{"compound": "BaSeO3", "space_group": "P21/m", "system": "(010) surface, 5.6 Å film", "method": "DFT (PBEsol)", "electron affinity (EA) [eV]": 1.8}
{"compound": "diamond-cubic Ge", "space_group": "Fd-3m", "system": "(111) surface, 13.1 Å film, hydrogen-capped", "method": "WC", "electron affinity (EA) [eV]": 4.0}
{"compound": "alpha-Ga₂O₃(0001) slab", "space_group": "R-3c", "system": "slab thickness = 9.0 Å", "method": "DFT (PBEsol)", "electron affinity (EA) [eV]": 4.1, "experiment": "Ga2O3 (β): electron affinity 4 eV (bulk)"}
{"compound": "orthorhombic LiBiSeTe(100) slab", "space_group": "Pmn2₁", "system": "slab thickness = 4.4 Å", "method": "r2SCAN meta-GGA", "electron affinity (EA) [eV]": 3.6}
{"compound": "WMoTe4", "space_group": "Cm", "system": "sheet, 1 layer", "method": "PBE+D3(BJ)", "electron affinity (EA) [eV]": 3.6}
{"compound": "rhombohedral ordered Ga₀.₆Al₀.₄P₀.₂As₀.₈(11-20) slab", "space_group": "R3m", "system": "slab thickness = 4.0 Å", "method": "DFT (PBE)", "electron affinity (EA) [eV]": 3.7}
{"compound": "hexagonal BN", "space_group": "P-6m2", "system": "freestanding sheet, 2 monolayers", "method": "DFT-LDA", "remark": "doubtful", "electron affinity (EA) [eV]": 1.8, "experiment": "BN (cubic, F-43m): electron affinity -0.3 eV"}
{"compound": "trigonal ordered In₀.₅Ga₀.₅P₀.₅As₀.₅(11-20) slab", "space_group": "P3m1", "system": "slab thickness = 8.1 Å", "method": "r2SCAN meta-GGA", "electron affinity (EA) [eV]": 3.7}
{"compound": "WS2", "system": "neutral S-on-W antisite in a sheet, 36-atom cell", "method": "r2SCAN meta-GGA", "electron affinity (EA) [eV]": 4.9}
{"compound": "tetragonal NaZnSb(100) slab", "space_group": "P4/nmm", "system": "slab thickness = 11.0 Å", "method": "DFT-LDA", "electron affinity (EA) [eV]": 3.5}
{"compound": "In2AlSb2As", "space_group": "P3m1", "system": "(11-20) surface, 6.6 Å film", "method": "DFT (PBEsol)", "electron affinity (EA) [eV]": 4.7}
{"compound": "WSeS", "space_group": "C2/m", "system": "sheet, 1 layer", "method": "DFT-LDA", "electron affinity (EA) [eV]": 3.9}
{"compound": "Sr2SeS", "space_group": "P4/mmm", "system": "(110) surface, 6.2 Å film", "method": "r2SCAN meta-GGA", "electron affinity (EA) [eV]": 1.7}
{"compound": "rhombohedral ordered InTe₀.₅Se₀.₅", "space_group": "R3m", "system": "freestanding sheet, 2 monolayers", "method": "HSE06@PBE", "remark": "doubtful", "electron affinity (EA) [eV]": 4.0}
{"compound": "Au2O3", "space_group": "Fdd2", "system": "(010) surface, 6.4 Å film", "method": "HSE06@PBE", "remark": "doubtful: the step to a band edge, which was taken from another method's bands, may not hold here", "electron affinity (EA) [eV]": 6.5}
{"compound": "InGa3As3Sb", "space_group": "Cm", "system": "(010) surface, 10.4 Å film", "method": "DFT (PBEsol)", "electron affinity (EA) [eV]": 4.2}
{"compound": "trigonal MoSeTe", "space_group": "P-3m1", "system": "freestanding sheet, 2 monolayers", "method": "PBE0@PBE", "electron affinity (EA) [eV]": 2.9}
{"compound": "chalcopyrite CaGeN₂(110) slab", "system": "slab thickness = 7.7 Å", "method": "PBE+D3(BJ)", "electron affinity (EA) [eV]": 2.5}
{"compound": "trigonal ordered Sn₀.₇₅Ge₀.₂₅Se₂", "space_group": "P-3m1", "system": "freestanding sheet, 2 monolayers", "method": "r²SCAN+rVV10", "electron affinity (EA) [eV]": 5.7}
{"compound": "tetragonal Ga₂AlPAs₂(100) slab", "space_group": "I-4m2", "system": "slab thickness = 7.9 Å", "method": "PW91", "electron affinity (EA) [eV]": 4.2}
{"compound": "sphalerite ZnTe(110) slab", "system": "slab thickness = 10.9 Å", "method": "PBE+D3(BJ)", "electron affinity (EA) [eV]": 3.6, "experiment": "ZnTe (zincblende, F-43m): electron affinity 3.53 eV (300 K)"}
{"compound": "Rh2O3(II)-type Al₂O₃(100) slab", "system": "slab thickness = 3.5 Å", "method": "DFT-LDA", "electron affinity (EA) [eV]": 3.5, "experiment": "Al2O3 (amorphous): electron affinity 3 eV"}
{"compound": "α-quartz SiO2", "space_group": "P3121", "system": "(0001) surface, 9.1 Å film", "method": "DFT (PBEsol)", "electron affinity (EA) [eV]": 4.7, "experiment": "SiO2 (amorphous): electron affinity 0.9 eV (298 K)"}
{"compound": "GeBi2Te4", "space_group": "R3m", "system": "sheet, 1 layer", "method": "DFT-LDA", "remark": "doubtful", "electron affinity (EA) [eV]": 5.0}